isolated magnesium adatom at a B step on Mg(0001) | r2SCAN+rVV10 | distance to the nearest Mg atom (at the step's foot) 3.00 Å | magnitude of its Hirshfeld spin moment (at the step's foot) 0.00 μB